{"formula": "orthorhombic Ga3Al2P3As2", "sg": "Imm2", "case": "(1 0 0)-oriented surface, 7.8 Å film", "xc": "DFT (PBEsol)", "ionization energy [eV]": 5.31}
{"formula": "4H-SiC", "sg": "P63mc", "case": "(10-10) surface, 10.7 Å film, hydrogen-capped", "xc": "PBE0@PBE", "ionization energy [eV]": 5.97}